Simulation summary

Crystal  Symmetry  System  Functional  Remark  Highest zone-center phonon [cm-1]
tetragonal Cu₂NiSn  P4/mmm  [110] axis strained uniaxially by -4.5%  HSE06 hybrid DFT  without LO-TO splitting  262